Computed values

With PBE+D3(BJ), we obtain for ZrTiN2Cl2 (space group No. 10) a mean electron mass of 1.32 m_e.
With r²SCAN+rVV10, we obtain for Zr2As3Se (space group P4mm) a density of states within about 0.4 eV of the Fermi level of 0.209 states/eV per atom.
With DFT (LDA), we obtain for a neutral Si-on-C antisite (site 8 of 8) in MoSi3C4 (space group Cm) (32-atom cell) a density of states within about 0.4 eV of the Fermi level of 0.233 states/eV per atom.
With DFT (LDA), we obtain for the (100) surface of FeSbAs (space group Pmn21) (7.5 Å film) (remark: doubtful) a work function of 4.67 eV.
With DFT (PBEsol), we obtain for WMoSi4 (space group No. 12) an energy of formation of -0.53 eV/atom.
Calculations on Sr4H4Br3Cl (space group No. 107) with PET-OMat-S (machine-learned potential) yield a volume of 21.8 Å³/atom.
With PBE+D3(BJ), we obtain for the neutral Mo self-interstitial in 2H-molybdenum(IV) selenide (space group No. 194) (24-atom cell) a largest shift of a host atom of 1.032 Å.
With RPBE, we obtain for a neutral O vacancy defect (next to 2 Hf and 1 Ti) in Hf2ZrTiO8 (space group No. 6) (24-atom cell, from the pure elements) (remark: doubtful: it includes the strain energy of another functional's geometry) a defect formation energy of 4.77 eV.
Calculations on a neutral Se vacancy (site 2 of 3) in a sheet of Sb2Se3 (30-atom cell) with HSE06@PBE (remark: doubtful) yield an electron affinity of 4.22 eV.
Calculations on the neutral N self-interstitial in wurtzite aluminium nitride (36-atom cell) with PBE+D3(BJ) yield a net spin moment of the cell of 1 μB and a largest spin moment on one atom of 0.388 μB.
With LAK, we obtain for RbO(100) surface (space group No. 71) (12.5 Å film) an ionization energy of 2.14 eV.
Calculations on Ge4TeSe3 (space group No. 160) with DFT (PBEsol) yield a calculated gap between filled and empty levels of 0.068 eV.
With PET-OMat-S (machine-learned potential), we obtain for In5Al2P6As (space group No. 44) a shear modulus (Hill average) of 33.86 GPa and a Young's modulus (Hill average) of 86.03 GPa.
With DFT (PBE), we obtain for W2MoS3O6 (space group Cmmm) (remark: doubtful: the cell and its end members may not have kept one structure) an energy of mixing from W2MoO9 and W2MoS9 in the Cmmm structure of 220.5 meV/atom.
With PBE0+D4, we obtain for CuPt-ordered InGaSb2 a calculated band gap of 0.77 eV. In experiments on Ga0.5In0.5Sb (alloy, F-43m), the band gap is 0.43 eV.
Calculations on hexagonal-diamond germanium(10-10) surface (13.9 Å film, hydrogen-capped) with DFT (LDA) yield an electron affinity of 3.22 eV.
Calculations on the (100) surface of KCu3S2 (space group C2/m) (13.2 Å film) with PET-OMAD-S (machine-learned potential) yield a surface energy of 0.43 J/m2.
With DFT (PBE), we obtain for the (001) surface plane of palladium diantimonide (PdSb2) (space group No. 205) (12.9 Å film) (remark: doubtful: it includes the strain energy of another functional's geometry) a surface energy of 0.59 J/m2.
With DFT (PBEsol), we obtain for PdSeS (space group No. 29) (remark: doubtful) a density of states within about 0.4 eV of the Fermi level of 0.159 states/eV per atom.
With DFT (LDA), we obtain for SiGe5N8 (space group No. 82) an energy of mixing from Si3N4 and Ge3N4 in the I-43d structure of 1.336 meV/atom.
Calculations on Pb6Te2SSe3 (space group Cm) with DFT (PBE) yield an energy of formation of -0.45 eV/atom.
Calculations on a neutral K vacancy defect in potassium iodide (KI) (space group No. 225) (32-atom cell) with DFT (LDA) (remark: doubtful) yield a net spin moment of the cell of 0.000 μB and a largest spin moment on one atom of 0.000 μB.
With DFT (r2SCAN), we obtain for a neutral Cd vacancy defect in CdPtF6 (space group No. 148) (32-atom cell, from the pure elements) a defect formation energy of 7.01 eV.
Calculations on a two-dimensional structure of MoSSe (space group No. 186) (1 layer) with PBE+D3(BJ) (remark: doubtful) yield an ionization energy of 5.97 eV.